r2SCAN+rVV10 predicts that an m-Hf0.5Zr0.5O2 (001) slab in vacuum (P21/c, 6 cation layers) (Hf and Zr in alternate planes, 2×1 cell, bare, doped with 1 Y for Hf and 1 interstitial H per 53 Å² cell, dopants in the middle layers) (remark: not checked against measurements) has an ECN_av(Y) of 6.5, a mean Y bond distance of 2.260 angstrom, a mean Bader charge q_B of yttrium of 2.23 e, a distance between the closest pair of Y and H atoms of 2.61 angstrom and a mean Δ(bond vector) far from dopants of 0.02 angstrom.